Simulation summary

According to CCSD(T)//PBE0-D3(BJ), the gas-phase reaction N2H4 → NHNH + H2 (remark: not checked against measurements) has an enthalpy of reaction at 298 K of 101.0 kJ mol⁻¹. At the ωB97M-V//PBE0-D3(BJ) level, the gas-phase reaction Ru(allyl)2(cod) + H2 → Ru(allyl)H(cod) + propene (cod: 1,5-cyclooctadiene) (remark: not checked against measurements; a species has a lower, rearranged form) shows an enthalpy of reaction at 298 K of 57.4 kJ mol⁻¹, a G(products) − G(reactants) at 298 K and 1 bar of 27 kJ mol⁻¹, a G(products) − G(reactants) at 500 K and 1 bar of 8 kJ mol⁻¹ and a G(products) − G(reactants) at 700 K and 1 bar of -9 kJ mol⁻¹. At the PBE0-D3(BJ) level, the gas-phase reaction Al(NiPr2)3 → Al(NHiPr)(NiPr2)2 + propene (remark: not checked against measurements) shows an enthalpy of reaction at 298 K of 42.8 kJ mol⁻¹ and a reaction entropy at a temperature of 298 K and a pressure of 1 bar of 216 J/(mol K). At the ωB97M-V//PBE0-D3(BJ) level, the gas-phase reaction CH3OH → CH2OH + H (remark: not checked against measurements) shows an enthalpy of reaction at 298 K of 398.3 kJ mol⁻¹. At the r²SCAN-D4//PBE0-D3(BJ) level, the gas-phase reaction Ir(Me-amd)(CO)2 → Ir(CO)2 + Me-amd (Me-amd: N,N'-dimethylacetamidinate) (remark: not checked against measurements; spin-orbit coupling is treated only roughly) shows an enthalpy of reaction at 298 K of 410.6 kJ mol⁻¹. At the r²SCAN-D4//ωB97X-D3(BJ) level, the gas-phase abstraction pathway from TiCl4 + SiCl3 to TiCl3 + SiCl4 (remark: the same calculation in ωB97M-V missed its lab check on transition metals' reaction enthalpies) shows a ΔH_rxn at 298 K of -43.4 kJ mol⁻¹. According to CCSD(T)//PBE0-D3(BJ), the gas-phase reaction Mo(CH2CHCH2)Cp(CO)2 → Mo(CH2CHCH2)(CO)2 + Cp (remark: not checked against measurements; a ground state's spin is unsure) has an enthalpy of reaction at 298 K of 498.9 kJ mol⁻¹. At the ωB97M-V//PBE0-D3(BJ) level, the gas-phase reaction Si(OEt)4 + H2S → Si(OEt)3(SH) + EtOH (remark: not checked against measurements) shows an enthalpy of reaction at 298 K of 59.8 kJ mol⁻¹, a G(products) − G(reactants) at 298 K and 1 bar of 48 kJ mol⁻¹, a G(products) − G(reactants) at 500 K and 1 bar of 38 kJ mol⁻¹ and a G(products) − G(reactants) at 700 K and 1 bar of 28 kJ mol⁻¹. According to optB88-vdW//PBE0-D3(BJ), the gas-phase reaction Al(N(CH3)2)2(Me-amd) → Al(N(CH3)2)2 + Me-amd (Me-amd: N,N'-dimethylacetamidinate) (remark: not checked against measurements) has an enthalpy of reaction at 298 K of 456.6 kJ mol⁻¹. According to PBE0-D3(BJ)//ωB97X-D3(BJ), the homogeneous gas-phase reaction in which Si(CH3)3(N(CH3)2) exchanges a ligand with Si2H6 to yield SiH(CH3)2(N(CH3)2) and CH3SiH2SiH3 (remark: not checked against measurements) has a ΔH_rxn at 298 K of 6.8 kJ mol⁻¹. At the RPBE//PBE0-D3(BJ) level, the gas-phase reaction CH3CH(CH3)NC(CH3)NC(CH3)CH3 → CH3CH(CH3)NCCH2 + CH3C(CH3)NH (remark: not checked against measurements) shows an enthalpy of reaction at 298 K of 80.5 kJ mol⁻¹. According to r²SCAN-D4//ωB97X-D3(BJ), gas-phase ligand exchange between SiHCl3 and BH3 to form SiH2Cl2 and BH2Cl (remark: not checked against measurements) has a ΔH_rxn at 298 K of -6.8 kJ mol⁻¹. According to ωB97M(2)//PBE0-D3(BJ), the gas-phase reaction TeH(nPr) → TeH2 + propene (remark: not checked against measurements) has an enthalpy of reaction at 298 K of 85.4 kJ mol⁻¹. According to optB88-vdW//PBE0-D3(BJ), the gas-phase reaction Ru(cymene)(chd) → Ru(chd) + cymene (chd: 1,3-cyclohexadiene, cymene: p-cymene) (remark: not checked against measurements) has an enthalpy of reaction at 298 K of 304.6 kJ mol⁻¹. According to r²SCAN-D4//PBE0-D3(BJ), the gas-phase reaction InMe2(NMe2) → InHMe2 + MeN=CH2 (remark: not checked against measurements) has an enthalpy of reaction at 298 K of 117.6 kJ mol⁻¹. At the PBE0-D3(BJ)//ωB97X-D3(BJ) level, the gas-phase reaction RuO4 + Si(OOH)(OSiH3)3 → RuO3(OOSi(OSiH3)3)(OH) (second reactant: a molecular model of a hydroperoxide; surface modeled: silica) (remark: not checked against measurements; a species has a lower, rearranged form) shows a ΔH_rxn at 298 K of 60.4 kJ mol⁻¹.